{"formula": "Li6ZnSi3", "sg": "P-6m2", "xc": "r2SCAN+rVV10", "density [g/cm³]": 1.98, "energy above competing phases [meV/atom]": 48, "cohesive energy [eV/atom]": 2.82, "states at Fermi level [per eV per atom]": 0.10}
{"formula": "K2Sn2BiAs", "sg": "P2_1", "xc": "r2SCAN meta-GGA", "density [g/cm³]": 4.65, "energy above competing phases [meV/atom]": 43, "cohesive energy [eV/atom]": 2.61}
{"formula": "BaScBr5", "sg": "C2/c", "xc": "r2SCAN+rVV10", "density [g/cm³]": 4.41, "energy above competing phases [meV/atom]": 91, "cohesive energy [eV/atom]": 4.10}
{"formula": "YGaS", "sg": "P4/nmm", "xc": "r2SCAN+rVV10", "density [g/cm³]": 4.97, "cohesive energy [eV/atom]": 4.96, "states at Fermi level [per eV per atom]": 0.512}
{"formula": "NeHfCl3", "sg": "P63/mmc", "xc": "r2SCAN+rVV10", "density [g/cm³]": 3.94, "energy above competing phases [meV/atom]": 48, "cohesive energy [eV/atom]": 3.74, "states at Fermi level [per eV per atom]": 0.07}
{"formula": "AgAuCl4", "sg": "C2/c", "xc": "r2SCAN+D4", "density [g/cm³]": 5.08, "energy above competing phases [meV/atom]": 12}
{"formula": "HfVGe", "sg": "I4/mmm", "xc": "r2SCAN meta-GGA", "density [g/cm³]": 10.17}
{"formula": "LaAsTe", "sg": "Pnma", "xc": "r2SCAN meta-GGA", "density [g/cm³]": 6.53, "energy above competing phases [meV/atom]": -45, "cohesive energy [eV/atom]": 4.53}
{"formula": "Zn5Sb2Br4", "sg": "P31m", "xc": "r2SCAN+rVV10", "density [g/cm³]": 4.42, "energy above competing phases [meV/atom]": 54, "cohesive energy [eV/atom]": 2.33}
{"formula": "CaZn2P2", "sg": "P-3m1", "xc": "r2SCAN meta-GGA", "density [g/cm³]": 4.07}
{"formula": "CsPtAg", "sg": "P-6m2", "xc": "r2SCAN meta-GGA", "density [g/cm³]": 7.62, "energy above competing phases [meV/atom]": 301, "cohesive energy [eV/atom]": 2.93}
{"formula": "Ba3Zn2As2O2", "sg": "R-3m", "xc": "r2SCAN meta-GGA", "density [g/cm³]": 5.68, "energy above competing phases [meV/atom]": -10, "cohesive energy [eV/atom]": 3.99}
{"formula": "AuAlO2", "sg": "I-4m2", "xc": "vdW-DF-cx", "density [g/cm³]": 7.74, "energy above competing phases [meV/atom]": 207}
{"formula": "CdAs2", "sg": "I4122", "xc": "r2SCAN+D4", "density [g/cm³]": 5.81, "energy above competing phases [meV/atom]": -26, "expt.": "density 5.88 g/cm³ (tetragonal)"}
{"formula": "NbCBr", "sg": "Pmmn", "xc": "r2SCAN+D4", "density [g/cm³]": 4.98, "energy above competing phases [meV/atom]": 264, "states at Fermi level [per eV per atom]": 0.00}
{"formula": "Li3SrAlTe4", "sg": "Pnma", "xc": "r2SCAN meta-GGA", "density [g/cm³]": 3.93, "cohesive energy [eV/atom]": 3.31}
{"formula": "InAlSe3", "sg": "R3m", "xc": "r2SCAN+rVV10", "density [g/cm³]": 4.95, "energy above competing phases [meV/atom]": 30, "cohesive energy [eV/atom]": 3.72}
{"formula": "SrZnH", "sg": "Cmcm", "xc": "r2SCAN+rVV10", "density [g/cm³]": 3.98, "cohesive energy [eV/atom]": 2.35, "states at Fermi level [per eV per atom]": 0.323}
{"formula": "Ca2Mg5Si4", "sg": "Immm", "xc": "r2SCAN meta-GGA", "density [g/cm³]": 2.23, "cohesive energy [eV/atom]": 3.11, "states at Fermi level [per eV per atom]": 0.135}
{"formula": "RbCl5", "sg": "I4/mmm", "xc": "r2SCAN+rVV10", "density [g/cm³]": 2.33, "energy above competing phases [meV/atom]": 46, "cohesive energy [eV/atom]": 2.12}
{"formula": "B3As2PO12", "sg": "C2", "xc": "r2SCAN meta-GGA", "density [g/cm³]": 3.70, "energy above competing phases [meV/atom]": 31, "cohesive energy [eV/atom]": 5.44}
{"formula": "Ba2NF", "sg": "P-3m1", "xc": "r2SCAN meta-GGA", "density [g/cm³]": 5.74, "energy above competing phases [meV/atom]": -8, "cohesive energy [eV/atom]": 4.39}
{"formula": "Ca4BiBr5", "sg": "P2/m", "xc": "r2SCAN+rVV10", "density [g/cm³]": 3.95, "cohesive energy [eV/atom]": 3.85}
{"formula": "InSn2SbO8", "sg": "C2/m", "xc": "r2SCAN meta-GGA", "density [g/cm³]": 6.86, "energy above competing phases [meV/atom]": 1, "cohesive energy [eV/atom]": 4.64}